Calculations on ScZr₂As [Cmcm] with DFT (PBEsol) yield a density of states within about 0.2 eV of the Fermi level of 0.961 states/eV per atom, a shear modulus (Hill average) of 49.66 GPa, a Young's modulus (Hill average) of 128.6 GPa, a Poisson's ratio (Hill average) of 0.294, a longitudinal speed of sound in a polycrystal of 5.248 km/s and a transverse speed of sound in a polycrystal of 2.834 km/s. With vdW-DF-cx, we obtain for CaIrPb₂ [Cmcm] ((001) in-plane biaxial strain of +2%, no out-of-plane cell relaxation) a density of states within about 0.2 eV of the Fermi level of 0.538 states/eV per atom. With DFT (r2SCAN), we obtain for Hf₄ZrN₄ [I4/m] a density of states within about 0.2 eV of the Fermi level of 0.408 states/eV per atom, a shear modulus (Hill average) of 126.4 GPa, a Young's modulus (Hill average) of 322.4 GPa, an elastic constant C11 of 411.0 GPa, an elastic constant C12 of 121.6 GPa and an elastic constant C13 of 168.0 GPa. Calculations on Y₂RuZnC [P4/mmm] (ε_biax = -1% in the (100) plane) with DFT (r2SCAN) yield a density of states within about 0.2 eV of the Fermi level of 0.269 states/eV per atom, an energy relative to the unstrained cell of 4.206 meV/atom and a mean in-plane stress, positive in tension of -3.638 GPa.